First-principles data

free-standing ZrO2 slab (parent phase: tetragonal P42/nmc, orientation: (100), cation layers: 8), bare surfaces, 1 × 2 lateral supercell, indices for lattice parameters 3.6, 3.6 and 5.2 Å; r2SCAN+rVV10 (remark: not checked against measurements; it may have no barrier to the lower form; only metastable); surface stress component parallel to the 5.20 Å lattice vector (positive = tensile): 0.19 N/m; surface stress ⊥ 5.20 Å cell edge (+ tensile, − compressive): 7.81 N/m; surface shear stress magnitude along the 5.20 Å cell vector: 0.09 N/m
unsupported 4-cation-layer HfO2 (110) slab cleaved from the centrosymmetric orthorhombic Pbcn phase, indexing cell: 4.9 × 5.7 × 5.2 Å, adsorbates: none; r2SCAN+rVV10 (remark: not checked against measurements); surface stress component parallel to the 5.20 Å lattice vector (positive = tensile): -3.08 N/m; surface stress ⊥ 5.20 Å cell edge (+ tensile, − compressive): -0.53 N/m; surface shear stress magnitude along the 5.20 Å cell vector: 0.02 N/m
free-standing wurtzite (P6_3mc) ZnO(11-20) slab with 11 cation layers, uncovered surfaces; r2SCAN+rVV10 (remark: not checked against measurements); surface stress component parallel to the 5.20 Å lattice vector (positive = tensile): -0.58 N/m; surface stress ⊥ 5.20 Å cell edge (+ tensile, − compressive): -0.08 N/m; surface shear stress magnitude along the 5.20 Å cell vector: 0.00 N/m